free-standing HfO₂ slab (parent phase: monoclinic P21/c, orientation: (100), cation layers: 6), after adsorption of 2 H₂O per 27 Å² on each of the two surfaces | r2SCAN+rVV10 (remark: not checked against measurements; sensitive to the arrangement of H; the k-mesh can miss a band edge) | electron affinity from the bulk CBM, averaged over both surfaces: 2.61 eV
free-standing ZrO₂ slab (parent phase: monoclinic P21/c, orientation: (110), cation layers: 4), uncovered surfaces | HSE06 on r2SCAN+rVV10 geometries (remark: not checked against measurements; the k-mesh can miss a band edge) | electron affinity from the bulk CBM, averaged over both surfaces: 1.60 eV